Sr2Ir3AgGa4 in P-4m2 | DFT-r2SCAN | single-crystal elastic constant C11 148 GPa | single-crystal elastic constant C12 69.1 GPa | single-crystal elastic constant C13 102 GPa | single-crystal elastic constant C33 151 GPa | single-crystal elastic constant C44 38.3 GPa | single-crystal elastic constant C66 17.1 GPa
Co2BaN2 in I4/mcm | DFT-r2SCAN | electronic DOS at the Fermi energy 0.21 per eV per atom
CuAgF3 in I4/mmm | DFT-r2SCAN | hole effective density of states (Nv) at 300 K 1.3e+20 cm⁻³ | energy separation to the next valence band of the same spin 1.33 eV | energy offset to the valence-band maximum of the other spin channel 0.24 eV
La2NaSbO6 in R-3 | DFT-r2SCAN | calculated band gap 4.70 eV